Simulation summary

BEEF-vdW predicts that RhIrAl2 [Fm-3m] has a density of states N(E) averaged over approximately EF ± 0.2 eV of 0.354 states/eV per atom and a mean Fermi speed of 4.353 10⁵ m/s.

PBEsol+SOC predicts that CoAl [P213] has a density of states N(E) averaged over approximately EF ± 0.4 eV of 0.951 states/eV per atom.